rhombohedral Li$_{3}$ScO$_{3}$ (R-3, No. 148) was studied in r2SCAN+rVV10, where its volume per atom equals 9.5 Å³ per atom.